First-principles data

| Compound | Symmetry | Case | Method | Remark | Result |
|---|---|---|---|---|---|
| (0001) surface of β-Si3N4 covered by 6.0 NH2 and 6.0 NH per nm² | - | reaction N-SiH2Cl* + NH3 + NH3 → N-SiH2(NH2)* + NH3·HCl (co-reactant's ligand exchange; following N-H* + SiH2Cl2 → N-SiH2Cl* + HCl; the grafted Si is bonded to one NH of the surface), 1.50 nm² surface cell | ωB97M-V//r2SCAN+rVV10 | r2SCAN+rVV10 missed its lab check on barriers | forward activation energy, maximum minimum-to-transition-state rise 0.37 eV; ΔE‡ measured from the infinitely separated reactants -0.24 eV; activation energy of the reverse step, largest rise from a minimum to a saddle 0.23 eV |
| SiH2Cl2* dissociation into SiHCl2* and H* on Si-terminated Mo3Si(110) with 7.4 preadsorbed Br atoms per nm² | - | surface cell area 1.35 nm² | optB88-vdW//rev-vdW-DF2 | the same calculation in rev-vdW-DF2 missed its lab check on clean surfaces' barriers; an adsorbed state may be short-lived; the saddle has no imaginary mode on a rigid slab; the layer rearranges into a higher form than its reference, and a lower one may exist | reverse activation energy relative to the separately adsorbed products 0.22 eV |
| cubic Sc2O3 | Ia-3 | Pb on Sc's site, on the 8a site with 6 O neighbours at a mean 2.12 Å, with the pure elements as reservoirs | rev-vdW-DF2 with HSE06 band edges | not checked against measurements | E_form (E_F at midgap) 7.60 eV; favored charge state for the Fermi level at the gap center -1 e |
| clean Ir(100) surface after uptake of 3.4 Br atoms/nm² | - | reaction Br(g) → Br(surface), 1.18 nm² surface cell | rev-vdW-DF2//r2SCAN+rVV10 | r2SCAN+rVV10 missed its lab check | ΔE_r averaged over coverage from 0 to this value -3.25 eV |
| Hf at the Σ5 (001) twist grain boundary in bcc Mo | - | substituting on the most compressed Mo site, one solute atom per 0.99 nm² | r2SCAN meta-GGA | this method missed its lab check | segregation energy from substitutional solution in bulk molybdenum (negative when the solute is bound) 0.38 eV |
| sapphire (Al2O3) | - | Ca-vacancy pair (Ca_Al–Va_O), ground-state structure at each charge state q | r2SCAN meta-GGA | not checked against measurements | trace of the relaxation volume tensor for q = +1, E_F at the VBM 9.5 Å³; relaxation volume at charge +1, Fermi level at the bottom of the conduction band 17.5 Å³; strain derivative of the defect formation energy, dE_f/dε, for biaxial tension in the (001) plane, q = +1, E_F at the VBM -214 meV/%; strain derivative of the defect formation energy for uniaxial stress along [100] (tensile strain positive), charge state +1, E_F at the VBM, minimum over defect orientations -115 meV/%; max. dE_f/dε over orientations (uniaxial stress ∥ [100], tensile ε > 0, q = +1, E_F = E_VBM) -16 meV/% |
| clean Ge(100)-p(2×2) surface with asymmetric dimers | - | Ti atom (in C6H18N3Ti; bonded to 3 N, and to Ge of the surface) of the adsorbed product of the step Ti(NMe2)4 → Ti(NMe2)3* + NMe2*, coverage 0.78 × 10¹⁴ cm⁻² | r2SCAN ΔSCF on r2SCAN+rVV10 geometries | its lab check passed, but had no case like this; its calibration, in a metal, may not carry over; the product may have lower forms; less sure, as electrons probably drifted into a level that the hole pulls down; less sure for a transition metal in a compound | binding energy E_b of the titanium 2p3/2 level with respect to the vacuum level of the surface without adsorbates (calibrated to one measured line) 460.43 eV |
| aqueous-phase reaction between CH3C(O)OOH and SiF(OH)2(GeH3) forming CH3COOH and SiF(OH)2(OGeH3) | - | undissociated solutes at 1 mol L⁻¹ in pure water, no explicit solvent molecules | DLPNO-CCSD(T)/CBS//B3LYP-D4 plus ωB97M-V/SMD solvation | checked against only a few measurements | free energy of reaction ΔG_r (T = 25 °C) -480.7 kJ/mol |
| GaN | - | As-P pair (As_N–P_N), charge +1, spin 1/2, about C1 symmetry, nucleus: P with 4 Ga at 2.23 to 2.28 Å, part of the defect, 3.0 Å from the atom with the most spin | r2SCAN on HSE06 geometries | - | spin density integrated over the atom's Voronoi cell 0.242 electrons |
| reaction [Hg(H2O)6]²⁺ + C6H5N3 ⇌ [Hg(C6H5N3)(H2O)5]²⁺ + H2O in aqueous solution | - | ligand, in any protonation state: benzotriazole | r2SCAN-D4/SMD//B3LYP-D4 with no outer waters | the same calculation in ωB97M-V/SMD missed its lab check; the method's mean absolute error on like measurements is 10.1 log units | log10 of the complex formation constant at 25 °C 2.6 |
| diamond(111) fully terminated by H, one H per top-layer C atom | - | ordered monolayer of the alkyne C10H18 (C-H* + R-C≡CH → C-CH=CHR*, R = octyl), grafting density 5.21 molecules/nm², 2 per simulation cell | rev-vdW-DF2 | this kind of calculation missed its lab check | monolayer thickness (top atom of the uncoated surface to top atom of the molecules, excluding H) 12.0 Å |
| interstitial O near the monoclinic HfO2(001)/amorphous SiO2 interface | - | 2.3 Å into the monoclinic HfO2 from interface 2, bonded to 3 Hf at charge 0, bonded to 3 Hf at charge -2, Fermi level at the VBM of monoclinic HfO2, against O2 molecules | r2SCAN meta-GGA | one site in one model; the defect moves or rebonds away from this site; not checked against measurements | defect formation energy E_f for q = 0 0.84 eV; defect formation energy E_f for q = -1 2.17 eV |
| amorphous form of Ga2O3 | - | O atom (bonded to 3 Ga; 2.98 Å from the defect) at interstitial H (charge -1; as H on metal; nearest metals Ga at 1.6 Å, Ga at 2.5 Å, Ga at 3.0 Å, Ga at 3.2 Å and Ga at 3.3 Å) | r2SCAN meta-GGA | such values missed their lab check; a learned potential made the glass; usually not the lowest form at this charge; includes a lasting rearrangement of the glass | C_Q(¹⁷O) 5.44 MHz; quadrupolar asymmetry 0.24 |
| Ti2AlC | P6_3/mmc | Pd substitutional on Al | RPBE on r2SCAN geometries | not checked against measurements | defect formation energy of dissolved Pd, chemical potentials fixed by bulk Pd and bulk Al 0.44 eV |
| H-terminated Si(100)-(2×1) (one H per dimer atom) | - | C atom (in C5H7NiO2; bonded to H and 2 C) of the adsorbed product of the step Si-H* + Ni(acac)2 → Si-Ni(acac)* + Hacac, coverage 0.85 × 10¹⁴ cm⁻² | r2SCAN ΔSCF on r2SCAN+rVV10 geometries | its lab check passed, but had no case like this; the product may have lower forms | binding energy E_b of the carbon 1s level with respect to the vacuum level of the surface without adsorbates (calibrated to one measured line) 288.43 eV |
| 4H-SiC | - | As-Be pair (As_Si–Be_Si), 4H polytype, charge 0, spin 1/2, on the hexagonal site of Si and the quasi-cubic site of Si, about C1 symmetry, nucleus: Si with 4 C at 1.86 to 1.90 Å, 1.86 Å from the atom with the most spin, the 2nd highest in isotropic coupling's size of 3 such | DD-PBE0 on HSE06 geometries | the isotropic part lacks core polarization | Fermi-contact hyperfine coupling a for silicon-29 23.3 MHz; axial spin-dipolar term b of the ²⁹Si A-tensor (A∥ = a_iso + 2b) 0.67 MHz |
| CH2CC* → CHCC* + H* on the Al-terminated NiAl(100) surface | - | - | harmonic transition-state theory on optB88-vdW//rev-vdW-DF2 | the same calculation in rev-vdW-DF2 missed its lab check on barriers | log10 of the forward rate coefficient in s⁻¹ at 200 °C 0.4; log10 of the forward rate coefficient in s⁻¹ at 300 °C 2.7; log10 of the forward rate coefficient in s⁻¹ at 400 °C 4.4; log10 of the reverse rate coefficient in s⁻¹ per surface site at 300 °C, for unit coverages of the reacting species -0.1 |
| fluorine-terminated m-HfO2(001) with a bridging F density of 7.6 nm⁻² | - | N atom (bonded to 2 H and C, and to Hf of the surface; donating an H bond to O) of intact adsorbed aniline, coverage 0.95 × 10¹⁴ cm⁻² | PBEsol ΔSCF on r2SCAN+rVV10 geometries | not checked against measurements; one of several forms of this termination; the surface is metastable, as it has a lower form | N 1s core-level shift with respect to N bound to 2 H and C in gaseous aniline 0.56 eV |
| Cl on O's site in amorphous InGaZnO4 of low density (4.75 g/cm³) | - | mean over sites | r2SCAN meta-GGA | a learned potential made the glass; not checked against measurements; the sites that gave a value needn't be typical | Fermi level, counted upwards from the conduction band minimum, at which the ion takes two electrons and parts into a neutral O vacancy and a distant ion (charge +1) 0.14 eV |
| a-GaZnO (Ga:Zn = 5:1) | - | Ga atom (bonded to 4 O; 3.26 Å from the defect) at interstitial H (charge -1; as a hydroxyl; nearest metals Ga at 2.3 Å, Ga at 2.4 Å, Ga at 2.6 Å, Zn at 2.7 Å and Ga at 3.1 Å) | r2SCAN meta-GGA | such values missed their lab check; a learned potential made the glass; metals trap two of the electrons | ⁷¹Ga C_Q 20.1 MHz; quadrupolar asymmetry 0.64 |
| OH⁻ attack on an In(OH)2(H2O)-NHIn(OH)2(H2O) cluster representing InN with In–N bond rupture in aqueous medium | - | 1 M etchant, +3 explicit H2O, hydrolytic cleavage | ωB97M-V/C-PCM//B3LYP-D4 | this method missed its lab check; the change with temperature is unreliable; the metal has fewer neighbors than in many solids, so may react far more easily than its film; the metal may hold too few waters; ωB97M-V's barriers on metals are below measured ones; forms with a further bridge, which can be much lower, were left out | lg(k/s⁻¹) per bond from Eyring theory at 80 °C and c(etchant) = 1 mol/L 4.3 |
| γ-InSe (R3m) with Cd on 6.25% of the In sites (1.1×10²¹ cm⁻³) | - | bulk layered crystal, periodic array of neutral dopants, site beside 3 Se and 1 In (in its layer's lower half, along z), at the undoped r2SCAN+rVV10 lattice, site symmetry 3m, no spin-orbit coupling | LAK on r2SCAN+rVV10 geometries | not checked against measurements; another form is close in energy, and other methods may prefer it | supercell magnetic moment per dopant atom 0.70 μB; local magnetic moment of Cd 0.04 μB; magnetic moment on the atoms neighboring Cd 0.21 μB |
| cubic CaF2 | - | O-vacancy pair (O_F–Va_F), ground-state structure at each charge state q | DD-r2SCAN | not checked against measurements | lowest eigenvalue of the elastic dipole tensor in charge state 0 (positive for lattice expansion) -0.2 eV; median of the three elastic dipole tensor eigenvalues for the defect with charge 0 (positive when the crystal tends to expand) 1.2 eV; elastic dipole tensor, max. principal value (q = 0, > 0 for expansion) 1.4 eV |
| β-ZrF4(-111) surface | - | ligand transfer F* + AlH(CH3)2 → H* + AlF(CH3)2, which hands H to a top Zr atom (originally bonded to 6 F), 1.80 nm² surface cell | r2SCAN+rVV10 | - | ZPE correction to E_a (from the adsorbed state) -0.03 eV; ΔZPE of the transition state relative to the separated reactants 0.09 eV; zero-point energy change upon adsorption prior to reaction 0.12 eV; ZPVE correction to ΔE_rxn (separated products relative to separated reactants) 0.01 eV |
| amorphous Al2O3 on amorphous InGaZn4O7 | - | Zn atom (bonded to 3 O at 1.88 Å; 2.6 Å from the defect's centre; 2.7 Å into the amorphous InGaZn4O7 from the interface) at an O vacancy (charge +2; 1.4 Å into the amorphous InGaZn4O7 from the interface) in a stack | PBEsol ΔSCF on HSE06 geometries | atoms' shifts narrowly missed their lab check; one small model of the interface | Zn 2p binding energy shift relative to the average inside the defect-free amorphous InGaZn4O7 0.98 eV; Zn 2p initial-state shift with respect to the average binding energy in the interior of the amorphous InGaZn4O7 without the defect 1.24 eV; total minus initial-state Zn 2p BE shift, both measured from the mean line inside the amorphous InGaZn4O7 with the defect absent -0.26 eV |
| amorphous In-Ga-Zn-O (In:Ga:Zn = 2:1:2) | - | In atom (bonded to 5 O at 2.02 to 2.42 Å), pristine structure from quench run 7 | LAK on r2SCAN geometries | such values missed their lab check, which had only other elements; a learned potential made the glass | quadrupole coupling constant C_Q of ¹¹⁵In 312 MHz |
| Si3H8* → SiH3SiH2* + SiH3* on CH2CHCH2-precovered (3.4 nm⁻²) Co/Si-terminated CoSi(100) | - | surface cell area 1.17 nm² | harmonic transition-state theory on optB88-vdW//rev-vdW-DF2 | the same calculation in rev-vdW-DF2 missed its lab check on clean surfaces' barriers; the layer rearranges into a higher form than its reference, and a lower one may exist; the barrier may be far too high, as the path may not begin at the reactant's lowest pose; a lower path, on which other bonds change too, may exist | log10 of the reverse rate coefficient in s⁻¹ per surface site at 300 °C, for unit coverages of the reacting species -13.6 |
| an O dangling bond (backed by one Si) with added H near the interface of SiO2 on Si(111) | - | 4.2 Å into the amorphous SiO2 from interface 1 | r2SCAN meta-GGA | one site in one model; the defect moves or rebonds away from this site; its rebonding leaves an atom further out short of a bond; a lower structure may be missing; the same calculation in HSE06 missed its lab check | energy released on binding a free H atom, with the defect in charge state 0 both before and after 2.64 eV; H detachment energy to a free atom (electron chemical potential at Si midgap, positive if bound) 2.64 eV; binding energy referenced to a single H atom in vacuum (n-type limit with E_F at the Si CBM, positive for exothermic binding) 2.64 eV |
| gaseous Bi2Br6 in the saturated vapor over solid BiBr3 | - | C2/m, layered, Z(primitive) = 2 | rev-vdW-DF2 | this method missed its lab check on differences between like compounds; melting and decomposition are ignored; this functional's sublimation energies depend on the pseudopotentials | mole fraction in the saturated vapor at a total pressure of 1 Torr 1.3e-05 |
| amorphous In-Ga-Zn-O (In:Ga:Zn = 3:1:1) | - | O atom (bonded to 3 In; 3.66 Å from the defect) at an O vacancy holding one H (charge -1; as H on metal; the missing O was bonded to 2 In and 2 Zn; nearest metals Zn at 1.9 Å, In at 2.2 Å, In at 2.3 Å, Zn at 2.3 Å and Zn at 3.0 Å) | HSE06 on r2SCAN geometries | such values missed their lab check; a learned potential made the glass; it may ionize in a larger cell; metals trap two of the electrons, and in HSE06 such forms are almost never as stable as charge +1 | C_Q(¹⁷O) 5.91 MHz |
| a-InGaO (In:Ga = 3:1) | - | O atom (bonded to 2 In and 2 Ga; 3.62 Å from the defect) at an O vacancy holding one H (charge +1; as H on metal; the missing O was bonded to 4 In; nearest metals In at 1.9 Å, In at 2.3 Å, In at 2.6 Å, In at 2.8 Å and In at 3.3 Å) | r2SCAN meta-GGA | not checked against measurements; a learned potential made the glass; without the cell's charged background, about 0.2 eV higher per unit of positive charge; with the core hole its sign may differ | initial-state chemical shift of the O 1s binding energy from its mean in the defect-free film 0.93 eV; initial-state oxygen 1s core-electron binding energy minus that of the same atom without the defect 0.02 eV |
| zircon (ZrSiO4) | - | La substitutional on Zr, charge 0, spin 1/2, about C1 symmetry, nucleus: O with 1 Si at 1.66 Å and 2 Zr at 2.21 to 2.30 Å, 2.27 Å from the atom with the most spin | r2SCAN on HSE06 geometries | the defect's images may have set the spin's place; the sign means little, as η is near 1 | eQV_zz/h at the ¹⁷O nucleus 3.79 MHz |